When orthorhombic Au-Cu compound Au3Cu5 [Cmmm, orthorhombic] is calculated with vdW-DF-cx, the density of states N(E) averaged over approximately EF ± 0.4 eV is 0.287 states/eV per atom.
When orthorhombic HgSe3Te2Zn4 [Imm2, orthorhombic] is calculated with Stillinger-Weber (force field), the bulk modulus is 67 GPa.
When cubic Nb-Au compound Nb3Au [Pm-3n, cubic] is calculated with LDA, the density of states N(E) averaged over approximately EF ± 0.2 eV is 1.360 states/eV per atom.
When tetragonal Nb-V-Rh compound Nb2VRh [P4/mmm, tetragonal] is calculated with AM05, the formation energy is -0.22 eV per atom.